Calculated properties

| Compound | Space group | Functional | Result |
|---|---|---|---|
| TiMo5Al2 | P-4m2 | r²SCAN | elastic constant (C11) 418 GPa; elastic constant (C12) 114 GPa; elastic constant (C13) 119 GPa; elastic constant (C33) 394 GPa; elastic constant (C44) 95.9 GPa; elastic constant (C66) 96.7 GPa |
| Sr3Zn4Ga2 | C2/m, #12 | r²SCAN | elastic constant (C11) 74.3 GPa; elastic constant (C12) 29.7 GPa; elastic constant (C13) 18.4 GPa; elastic constant (C22) 87.5 GPa; elastic constant (C23) 30.3 GPa; elastic constant (C33) 75.3 GPa |
| Mg2Ag8Sb | C2/m, #12 | r²SCAN | elastic constant (C46) 4.6 GPa |
| Tb2Ru3Ge5 | Ibam, #72 | r²SCAN | elastic constant (C44) 92.2 GPa; elastic constant (C55) 60.4 GPa; elastic constant (C66) 73.5 GPa |
| C24H27NO6 | P1, #1 | r2SCAN+rVV10 | elastic constant (C11) 19.6 GPa; elastic constant (C12) 10.3 GPa; elastic constant (C13) 9.6 GPa; elastic constant (C22) 15.7 GPa; elastic constant (C23) 11.8 GPa; elastic constant (C33) 25.5 GPa |
| KTaCl6 | C2/c, #15 | r2SCAN+rVV10 | elastic constant (C11) 35.8 GPa; elastic constant (C12) 9.8 GPa; elastic constant (C13) 6.6 GPa; elastic constant (C22) 25.6 GPa; elastic constant (C23) 10.7 GPa; elastic constant (C33) 35.5 GPa |
| Sr2CuCrO3S | P4/nmm | r²SCAN | elastic constant (C11) 224 GPa; elastic constant (C12) 70.1 GPa; elastic constant (C13) 62.1 GPa; elastic constant (C33) 134 GPa; elastic constant (C44) 58.5 GPa; elastic constant (C66) 72.3 GPa |
| BaSr2TiO5 | Immm, #71 | r²SCAN | elastic constant (C44) 56.4 GPa; elastic constant (C55) 63.7 GPa; elastic constant (C66) 35.3 GPa |
| TiWO4 | P2/m, #10 | r2SCAN+U | elastic constant (C11) 311 GPa; elastic constant (C12) 194 GPa; elastic constant (C13) 220 GPa; elastic constant (C22) 343 GPa; elastic constant (C23) 190 GPa; elastic constant (C33) 320 GPa |
| C13H13NO2S | P21, #4 | r2SCAN+rVV10 | elastic constant (C46) -0.1 GPa |
| BaInSi | Imma | r²SCAN | elastic constant (C44) 30.2 GPa; elastic constant (C55) 40.1 GPa; elastic constant (C66) 40.7 GPa |
| TiRhSn | Cm, #8 | r²SCAN | elastic constant (C11) 247 GPa; elastic constant (C12) 103 GPa; elastic constant (C13) 105 GPa; elastic constant (C22) 254 GPa; elastic constant (C23) 83.0 GPa; elastic constant (C33) 199 GPa |